Simulation summary

TaNb4VC3 in P3m1 was studied in DFT-PBEsol (remark: without LO-TO splitting), where its top zone-centre optical mode equals 658 1/cm.